First-principles data

crystal; symmetry; system; experiment; method; remark; result
MnGe; P213; -1% biaxial strain in the (111) plane; "unstrained MnGe (B20, P213): saturation moment per atom 0.95 μB (in a saturating field, 5 K, approximate; field-induced technical saturation above about 13 T, helimagnet, magnetization curves)"; PBEsol; -; net magnetization 0.90 μB/atom
Ni7CuN2; P4/mmm; -; -; SevenNet-l3i5 (machine-learned potential); without LO-TO splitting; highest optical phonon frequency at Γ 662 cm-1
C8H4N2S2; P2_1/c; -; -; rVV10; -; calculated band gap Eg 2.77 eV
Sc2Sr2O5; P4/mmm; -; -; r2SCAN; doubtful; hole eff. mass (directional harmonic avg.) 1.182 m₀
AlCo2Ta; Fm-3m; under biaxial strain of +0.5% in the (001) plane; unstrained AlCo2Ta (L2_1, Fm-3m): saturation moment per atom 0.375 μB; r2SCAN; -; net magnetization 0.50 μB/atom
NiAg8; I4/mmm; under biaxial strain of +1.5% in the (001) plane; -; r2SCAN; -; lattice strain perpendicular to the (001) planes -2.265 %
Fe3B2; P4/mbm; -; -; PBEsol; -; net magnetization 1.02 μB/atom
NiRu2; Cmcm; -; -; HSE06; -; cell volume per atom 12.4 A^3/atom
MgHg2Zn2Se5; I-4m2; -; -; TPSSh; -; calculated minimum vertical band gap 1.167 eV
TaNbS4; Pm; -; -; vdW-DF-cx; -; density of states N(E) averaged over approximately EF ± 0.4 eV 0.658 states/eV per atom
TiAl7; Fm-3m; -1% biaxial strain in the (001) plane; -; PBEsol; -; "density of states N(E) averaged over approximately EF ± 0.2 eV 0.644 states/eV per atom; energy relative to the unstrained structure 1.380 meV atom⁻¹; average in-plane stress (σxx + σyy)/2 (tensile > 0) -1.358 GPa"
MnGa2SbO8; Cmmm; -; -; HSE06; doubtful: it includes the strain energy of another functional's geometry; heat of formation -1.49 eV/atom
ZrLaN2; P4/mmm; -; -; PBEsol; -; "C13 97.02 GPa; C33 373.2 GPa; C44 102.7 GPa; Voigt-Reuss-Hill Poisson ratio ν_VRH 0.256; longitudinal wave velocity of the polycrystalline aggregate 6.716 km s⁻¹; transverse acoustic velocity vT in polycrystalline form 3.844 km s⁻¹"
chromium monoxide (CrO); P4_2/mmc; -; -; r2SCAN; not the ground state; calculated band gap Eg 0.00 eV
GaCd2CuS4; Pmn2_1; -; -; LDA; -; calculated minimum vertical band gap 0.536 eV
SrSbVO5; P-1; -; -; r2SCAN; -; hole eff. mass (directional harmonic avg.) 1.473 m₀